An In atom (bonded to 6 O; to 5 O without the defect; 2.69 Å from the defect) at interstitial H (charge +1; as a hydroxyl; nearest metals Zn at 2.6 Å, In at 2.7 Å, In at 2.8 Å, Ga at 3.2 Å and Ga at 3.2 Å) in amorphous InGaZnO<sub>4</sub> with a low mass density of 5.53 g cm⁻³ was studied in r2SCAN meta-GGA (remark: not checked against measurements; a learned potential made the glass; includes a lasting rearrangement of the glass; without the cell's charged background, about 0.2 eV higher per unit of positive charge; with the core hole its sign may differ), where its In 1s BE shift (initial state only) vs. mean In BE of the defect-free film equals 0.39 eV and its initial-state ΔBE(In 1s) vs. the same atom without the defect equals 0.04 eV.